DFT results

C16H18FN in C2 by r2SCAN+rVV10 shifted to the HSE06 gap → photon energy at which the direct absorption coefficient reaches 1 μm⁻¹ 3.50 eV, theoretical absorption threshold measured from the band-gap energy 0.03 eV, photon energy at which the direct absorption coefficient reaches 10 μm⁻¹ 3.50 eV, α at 589 nm (direct transitions only) 0.00 per μm, maximum theoretical PV efficiency for a 0.5-micrometer-thick absorber (direct absorption only) 1.3 %
Cs3LaF6 in C2/m by r2SCAN meta-GGA → EFG Vzz (La) -3.31 ×10²¹ V/m², electric field gradient asymmetry η at the lanthanum nucleus 0.85, absolute value of the nuclear quadrupole coupling constant of lanthanum 16.5 MHz, highest ν_NQR(La) 3.26 MHz
V2NiRh5 intermetallic in I4/mmm by r2SCAN meta-GGA → Ni–Rh nearest-neighbor distance 2.63 angstrom, distance between nearest rhodium atoms 2.63 angstrom, V–Rh nearest-neighbor distance 2.63 angstrom
ScCoZn intermetallic in Pnma by r2SCAN meta-GGA → average net Bader charge per Sc atom 1.49 e, average net Bader charge per Co atom -1.10 e, average net Bader charge per Zn atom -0.40 e
Ta5Nb6W intermetallic in Immm by r2SCAN meta-GGA → tantalum 5d occupation number per atom 3.9, centre of gravity of the occupied Ta 5d states with respect to the Fermi energy -1.66 eV, niobium 4d occupation number per atom 4.3, centre of gravity of the occupied Nb 4d states with respect to the Fermi energy -1.77 eV, tungsten 5d occupation number per atom 4.9, centre of gravity of the occupied W 5d states with respect to the Fermi energy -1.88 eV
SrNF in C2/m by r2SCAN meta-GGA → magnetization M 0.00 Bohr magnetons per atom
Zn4TeSe2S in I-42m by HSE06 hybrid DFT → theoretical VBM–CBM gap 2.41 eV
BiAuS2 (bismuth gold sulfide) in P1 by r2SCAN+rVV10 → energy above hull (E_hull) 99 meV/atom, E_coh per atom 3.34 eV/atom, density ρ 7.53 g cm⁻³, ΔEf with SOC -0.130 eV/atom
Ni(AsF6)2 in P-1 by r2SCAN+U+rVV10 → energy above hull (E_hull) 0.0 meV/atom, density ρ 4.18 g cm⁻³
Sc3Zn4Sn2 intermetallic in C2/m by r2SCAN meta-GGA → theoretical VBM–CBM gap 0.00 eV
BaAgAs in P63/mmc by r2SCAN+rVV10 → ratio of bulk to shear moduli (K/G) 1.55, longitudinal acoustic velocity 3.91 km s⁻¹, vt 2.30 km s⁻¹, Debye velocity 2.55 km s⁻¹, characteristic Debye temperature Θ 252 K, minimum phonon thermal conductivity 0.52 W/(m·K)
TlFeS2 (thallium iron sulfide) in C2/m by r2SCAN meta-GGA → density of states effective mass for electrons 4.2 m_e, electron effective density of states (Nc) at 300 K 2.2e+20 cm^-3, E(next same-spin CB) − E(lowest CB) 0.00 eV, effective mass (holes) 1.9 m_e, valence-band density-of-states effective mass 3.4 m_e, VB effective density of states at 300 K 1.6e+20 cm^-3